Calculated properties

[GGA-PBEsol] rhombohedral MgZnO2 (R-3m) (remark: without LO-TO splitting): top optical phonon = 535 cm-1
[WC] Hf3NbO8 (P-4m2) (remark: doubtful): density of states within about 0.4 eV of the Fermi level = 0.259 states/eV per atom
[rVV10] monoclinic MnCl2 (C2/m), under biaxial strain of -3.6% in the (001) plane: largest spin moment on one atom = 4.299 μB, energy relative to the unstrained cell = 14.61 meV/atom, mean in-plane stress, positive in tension = -2.998 GPa
[GGA-PBEsol] cubic Rb2InCuCl6 (Fm-3m): density of states within about 0.2 eV of the Fermi level = 0.183 states/eV per atom
[GGA-PBE] BaFCl (F-43m), at 2 GPa: calculated smallest direct gap = 6.408 eV
[PBE+D3(BJ)] Bi4S3Te3, nanosheet, +1.6% in-plane biaxial strain (remark: doubtful): hole mass (harmonic mean over directions) = 0.300 m_e
[GGA-PBE] Ta2N (P-31m), +1.2% uniaxial strain along [0001]: calculated band gap = 0.0 eV; vs expt.: unstrained Ta2N (hexagonal, P63/mmc): band gap 0 eV (metallic, no gap)
[r2SCAN+D3(BJ)] Ga2AlPAs2 (P3m1): energy of formation = -0.5 eV/atom
[HSE06 hybrid DFT] beta-Y2Si2O7 (C2/m), uniaxial [001] strain of +1%: calculated smallest direct gap = 6.561 eV
[PET-OMat-S (machine-learned potential)] CdHgAsCl (P3m1), at 1 GPa: volume = 31 Å³/atom
[GGA-PBE] HfNbS4, nanosheet, -1% in-plane biaxial strain: mean distance to the nearest neighbour = 2.496 Å, height between the outermost atoms = 3.048 Å, shortest distance from Nb to its first shell of neighbours = 2.485 Å, longest distance from Nb to its first shell of neighbours = 2.494 Å
[GGA-PBEsol] monoclinic TaNb2P3 (Cm): shortest distance from Ta to its first shell of neighbours = 2.514 Å, longest distance from Ta to its first shell of neighbours = 2.526 Å
[SevenNet-l3i5 (machine-learned potential)] rhombohedral Mn2ZrTiO6 (R3): volume = 12 Å³/atom
[HSE06@PBE] tetragonal Cd2ZnS3 (I-4m2), uniaxial [100] strain of +3%: calculated band gap = 2.2 eV
[r2SCAN meta-GGA] PbZn3Se2Te2 (Pm): volume = 29 Å³/atom
[GGA-PBEsol] orthorhombic ZrGeO4 (Cmmm): hole mass (harmonic mean over directions) = 1.697 m_e